DFT results

## tetragonal As2 Zn1 (I4$_1$22, no. 98), neutral arsenic vacancy defect (Vac$_{As}$), supercell of 24 atoms
DFT-HSE06 results
theoretical maximum gap around the Fermi energy: 1.153 eV
theoretical energy gap between occupied and unoccupied states: 0.000 eV
measured: undoped As2 Zn1 (P21/c): band gap 0.92 eV